DFT results

With PET-MAD-S 1.6 (machine-learned potential), we obtain for Ba4Pt (space group Pm-3m, no. 221) ((001) in-plane biaxial strain of -0.75%) a cell volume per atom of 50.1 Å³ per atom. With HSE06, we obtain for Ba2ZnAl (space group Imm2, no. 44) ((100) in-plane biaxial strain of -0.75%) (remark: doubtful: the k-mesh, or the interpolation on it, may be too coarse) an electronic density of states near the Fermi level (within about 0.2 eV) of 0.507 states/eV per atom, an average v_F of 4.403 10⁵ m/s and a strain energy of 0.752 meV per atom.